Computed values

According to SCAN+rVV10, CaPdAgZn (R3m) has a DOS within ~0.2 eV of E_F of 0.356 states/eV per atom and a mean Fermi velocity ⟨v_F⟩ of 8.718 10⁵ m/s.

According to r2SCAN, a (001) slab of ZrPtGa2 (Pnma) (9.8 Å slab) has a DOS within ~0.2 eV of E_F of 0.537 states/eV per atom.

According to TM, a (110) slab of RuCuGa2 (P4/mmm) (8.8 Å slab) has a DOS within ~0.2 eV of E_F of 0.473 states/eV per atom.

According to r2SCAN, the (001) surface of W2Cr (Cmcm) (6.5 Å film) has a DOS within ~0.2 eV of E_F of 0.924 states/eV per atom.

According to HSE06, a (10-10) slab of Sc3ZnAl3Si2 (P-62m) (5.8 Å slab) has a DOS within ~0.2 eV of E_F of 0.288 states/eV per atom.

At the SG4 level, a (100) slab of CaPdPtGe2 (P4/nmm) (8.6 Å slab) shows a DOS within ~0.2 eV of E_F of 0.561 states/eV per atom.

At the HSE06 level, the (111) surface of Ti6Sn2O (Fm-3m) (14.3 Å film) shows a DOS within ~0.2 eV of E_F of 0.673 states/eV per atom.

At the PBEsol level, Co4Ga3Al (P4/mmm) shows a DOS within ~0.2 eV of E_F of 0.655 states/eV per atom, a shear modulus (VRH average) of 88.48 GPa, a Young's modulus E in the Hill approximation of 231.3 GPa, an elastic tensor component C11 of 263.7 GPa, an elastic tensor component C12 of 170.6 GPa and an elastic tensor component C13 of 164.7 GPa.

According to PBEsol, a (101) slab of Hf5Fe4Ga (P4/mmm) (9.2 Å slab) (remark: doubtful) has a DOS within ~0.2 eV of E_F of 0.798 states/eV per atom, a spin polarisation of the electronic states near the Fermi level of -1.00 % and a largest on-site spin moment of 1.813 μ_B.

According to PBEsol, the (001) surface of Sc6FeZn5 (Immm) (13.7 Å film) has a DOS within ~0.2 eV of E_F of 0.838 states/eV per atom.

At the HSE06 level, a (10-10) slab of RuZn2Si (thickness ≈ 10 Å, indices referred to the ordered cell, Fe substituted for the outermost Ru) shows a DOS within ~0.2 eV of E_F of 0.236 states/eV per atom, a spin polarisation of the electronic states near the Fermi level of -10.04 % and a largest on-site spin moment of 2.700 μ_B.

At the SCAN+rVV10 level, the (110) surface of Sc2RuSn (P4/mmm) (9.1 Å film) (remark: doubtful) shows a DOS within ~0.2 eV of E_F of 0.786 states/eV per atom.

According to r2SCAN, TaV3Ga2C2 (P3m1) has a DOS within ~0.2 eV of E_F of 0.544 states/eV per atom.

At the r2SCAN level, a (100) slab of TlFeSe2 (C2/m) (10.3 Å slab) (remark: not the ground state; doubtful) shows a DOS within ~0.2 eV of E_F of 0.774 states/eV per atom.

At the OFR2 level, TiRh4Al5 (P4/mmm) shows a DOS within ~0.2 eV of E_F of 0.338 states/eV per atom.

According to WC, a (010) slab of YAgSi (Pnma) (8.3 Å slab) has a DOS within ~0.2 eV of E_F of 0.356 states/eV per atom.

At the PBEsol level, BaZn2Al (R-3m) shows a DOS within ~0.2 eV of E_F of 0.649 states/eV per atom, a mean Fermi velocity ⟨v_F⟩ of 4.967 10⁵ m/s, a shear modulus (VRH average) of 21.87 GPa, a Young's modulus E in the Hill approximation of 56.38 GPa, an elastic tensor component C11 of 91.75 GPa and an elastic tensor component C12 of 33.89 GPa.

At the r2SCAN level, TiVAl2 (I4/mmm) shows a DOS within ~0.2 eV of E_F of 0.610 states/eV per atom and a mean Fermi velocity ⟨v_F⟩ of 3.747 10⁵ m/s.

According to HSE06, a (11-20) film of Ba3Au (about 14 Å thick, with Cu for the outermost Au) has a DOS within ~0.2 eV of E_F of 1.093 states/eV per atom.

According to PBEsol, a (10-11) slab of PdAu2 (R-3m) (8.6 Å slab) (remark: doubtful) has a DOS within ~0.2 eV of E_F of 0.494 states/eV per atom.

According to HSE06, a (100) slab of TiIrAu (thickness ≈ 13 Å, indices referred to the ordered cell, Ag substituted for the outermost Au) has a DOS within ~0.2 eV of E_F of 0.444 states/eV per atom.

According to PBEsol, the (101) surface of Sr2PdGa10 (I4/mmm) (8.6 Å film) has a DOS within ~0.2 eV of E_F of 0.429 states/eV per atom.

According to WC, V4NiGa (Cmmm) has a DOS within ~0.2 eV of E_F of 0.731 states/eV per atom.

At the HSE12 level, a (0001) slab of β-Po (12.6 Å slab) (remark: doubtful) shows a DOS within ~0.2 eV of E_F of 0.648 states/eV per atom.